When the reaction RhH(CO)4(g) → Rh(s) + 4 CO(g) + 1/2 H2(g) is calculated with rev-vdW-DF2 (remark: this method missed its lab check, putting depositions too far uphill), the reaction energy (electronic) is 2.29 eV, the Δ$_{r}$G at 200 °C, p$_{i}$ = 1 bar for every gas is -0.11 eV, the Δ$_{r}$G at 300 °C, p$_{i}$ = 1 bar for every gas is -0.57 eV and the Δ$_{r}$G at 400 °C, p$_{i}$ = 1 bar for every gas is -1.02 eV.